Compound & Symmetry & Case & Method & Remark & Result \\
\hline
indium phosphide & - & Cd-P pair (Cd_In–P_In), q = -1 & r2SCAN meta-GGA & such values missed their lab check, which had only other elements; one k-point can split like atoms by about 0.3 eV & indium 3d initial-state core-level shift (CLS) in binding energy with respect to the pristine crystal, for the one atom with the lower value among 2 inequivalent types 4.7 Å from the center of the defect -0.43 eV; initial-state chemical shift of the indium 3d binding energy, referenced to the perfect lattice, for the atom with the higher value of 2 distinct kinds lying 4.7 Å from the centre of the defect -0.17 eV; initial-state P 2p core-level shift ΔEB with respect to the perfect crystal for the atom at 4.8 Å from the defect centre -0.21 eV; initial-state P 2p core-level shift ΔEB with respect to the perfect crystal for the atom at 5.0 Å from the defect centre -0.42 eV; initial-state In 3d core-level shift ΔEB with respect to the perfect crystal for the atom at 5.2 Å from the defect centre -0.41 eV; initial-state P 2p core-level shift ΔEB with respect to the perfect crystal for the atom at 5.3 Å from the defect centre -0.18 eV \\
thermal ALD of NiSi on Ni/Si-terminated NiSi(111) from Ni(iPr-amd)2, then Si2H6 & - & doses: 10 Pa for 2 s then 100 Pa for 10 s, with 5 s purges, iPr-amd: N,N'-diisopropylacetamidinate & a mean-field microkinetic model on optB88-vdW//rev-vdW-DF2 (worse than guessing on published processes) & this model missed its lab check; growth from the precursor alone may be false; the precursor already loosens a ligand as it lands; the model has no sink for the precursor's carbon, so any that stays limits growth; no growth of NiSi, with solid C favoured; that may be false, as this functional puts deposition too far uphill; not yet steady & net growth per cycle of nickel at a deposition temperature of 400 °C 0.019 atoms/nm²; net growth per cycle of silicon at a deposition temperature of 400 °C 0.038 atoms/nm² \\
gallium arsenide & - & As-Ga pair (As_Ga–Ga_As), charge -1, spin 1/2, about C3v symmetry, nucleus: As with 3 Ga at 2.46 Å and 1 As at 2.52 Å, with the most spin, mean of 3 alike & r2SCAN on HSE06 geometries & this charge is never the stable one; the isotropic part lacks core polarization; in a test radical the isotropic part was over 25% off the all-electron value & isotropic part of the ⁷⁵As hyperfine interaction 262 MHz; axial hyperfine interaction parameter b for ⁷⁵As (where A∥ = a + 2b) 44.9 MHz \\
amorphous gallium zinc oxide with an atomic Ga:Zn ratio of 1:5 & - & O atom (bonded to 4 Zn; 2.57 Å from the defect) at an O vacancy holding two H (charge +2; as one H on metal and a hydroxyl; the missing O was bonded to 4 Zn; nearest metals Zn at 1.9 Å, Zn at 1.9 Å, Zn at 2.3 Å, Zn at 2.9 Å and Zn at 3.1 Å) & LAK on r2SCAN geometries & such values missed their lab check; a learned potential made the glass & nuclear quadrupole coupling constant C_Q of ¹⁷O 2.69 MHz \\
amorphous In-Zn oxide (In:Zn = 2:1) & - & O atom (bonded to 3 In and 1 Zn; 3.71 Å from the defect) at interstitial H (charge +1; as a hydroxyl; nearest metals Zn at 2.3 Å, Zn at 2.4 Å, In at 2.7 Å, Zn at 2.9 Å and In at 2.9 Å) & LAK on r2SCAN geometries & such values missed their lab check; a learned potential made the glass & nuclear quadrupole coupling constant C_Q of ¹⁷O 3.31 MHz \\
Ga2O3 in the amorphous state & - & O atom (bonded to 3 Ga; 3.90 Å from the defect) at an O vacancy (charge +2; the missing O was bonded to 3 Ga; nearest metals Ga at 1.6 Å, Ga at 2.0 Å, Ga at 2.1 Å, Ga at 3.6 Å and Ga at 3.6 Å) & r2SCAN meta-GGA & not checked against measurements; a learned potential made the glass; includes a lasting rearrangement of the glass; without the cell's charged background, about 0.2 eV higher per unit of positive charge; with the core hole its sign may differ & O 1s binding energy shift in the initial-state approximation, relative to the O mean in the pristine film -0.22 eV; O 1s binding energy shift without final-state effects, relative to the same atom in the absence of the defect 0.25 eV \\
hafnium oxide & Pca21 & Al-F pair (Al_Hf–F_O), charge +1, spin 1/2, on the O site with 3 Hf at a mean 2.10 Å, about C1 symmetry, nucleus: Hf with 7 O at 2.01 to 2.55 Å, 2.55 Å from the atom with the most spin & r2SCAN on HSE06 geometries & a lower, rearranged state exists; the electron may be partly the host's own; the isotropic part lacks core polarization & isotropic hyperfine coupling constant of ¹⁷⁷Hf -5.68 MHz; ¹⁷⁷Hf dipolar HFC A_dip (A∥ = A_iso + 2A_dip) 0.81 MHz \\
β-Si3N4(0001) with 6.0 NH2 and 6.0 NH per nm² & - & reaction N-SiH(NMe2)2* + NH3 + NH3 → N-SiH(NH2)(NMe2)* + HNMe2 + NH3 (co-reactant's ligand exchange; following N-H* + SiH(NMe2)3 → N-SiH(NMe2)2* + HNMe2; the grafted Si is bonded to one NH of the surface), 1.50 nm² cell & transition-state theory on HSE06-D3(BJ)//r2SCAN+rVV10 with a ωB97M-V cluster correction & r2SCAN+rVV10 missed its lab check on barriers & common logarithm of the rate coefficient in s⁻¹ for reaction from the adsorbed state at T = 100 °C -13.4; common logarithm of the rate coefficient in s⁻¹ for reaction from the adsorbed state at T = 200 °C -8.7; common logarithm of the rate coefficient in s⁻¹ for reaction from the adsorbed state at T = 300 °C -5.6; common logarithm of the rate coefficient in s⁻¹ for reaction from the adsorbed state at T = 400 °C -3.5 \\
HCN dissociation to CN + H on Ir(111) with 6.8 preadsorbed CN per nm² & - & A = 1.03 nm² & harmonic transition-state theory on rev-vdW-DF2 & this method missed its lab check on clean surfaces' barriers; the layer rearranges into a higher form than its reference, and a lower one may exist; the barrier may be too high, as the path starts above the reactants' lowest state; the search may have missed a lower arrangement of the layer & log10 of the reverse rate constant in s⁻¹ at 300 °C, per site at unit coverages 8.3 \\
aqueous Si–N cleavage of the Si(NH2)(OH)2-NH2 cluster model of SiN_x with water as the reactant and NH3 as the promoter & - & 3 additional explicit H₂O, etchant at 1 mol L⁻¹, associative reaction path & DLPNO-CCSD(T)/CBS//B3LYP-D4 plus ωB97M-V/SMD solvation & this method missed its lab check; ωB97M-V's Si-N barriers are far below those from measured etch rates & Δ‡G at 25 °C (greatest increase from the reactants or any preceding local minimum) 58.3 kJ mol⁻¹; log10 of the Eyring rate constant per bond (s⁻¹) at 25 °C and 1 M etchant 2.6 \\
hydroxylated wz-ZnO(0001) (5.6 μ-OH nm⁻²) & - & N atom (in C9H17N2Zr; bonded to 2 C and Zr, and to Zn of the surface; one of 2 alike) of the adsorbed product of the step O-H* + ZrCp(NMe2)3 → O-Zr(C5H5)(NMe2)2* + HNMe2, coverage 0.92 × 10¹⁴ cm⁻² & PBEsol ΔSCF on r2SCAN+rVV10 geometries & its lab check passed, but had no case like this; the slab has an unscreened polarization field; the slab's own field lowers the top's lines by roughly 0.2 eV against the substrate's; the product may have lower forms & EB(N 1s) (adsorbate-free surface E_vac = 0, calibrated to one experimental line) 401.16 eV \\
monoclinic ZrO2 & P21/c & C on O's site, on the O site with 4 Zr neighbours at a mean 2.21 Å, net spin 1 μB at charge +1 and 0 μB at charge 0, in a metastable form at charge +1 & r2SCAN meta-GGA & one charge is never the lowest (negative U); the host also self-traps holes; such energies were too low in their lab check & vertical PL energy, valence band hole captured by the defect at q = 0 0.99 eV; vertical photoionization energy for hole emission from charge state +1 3.19 eV \\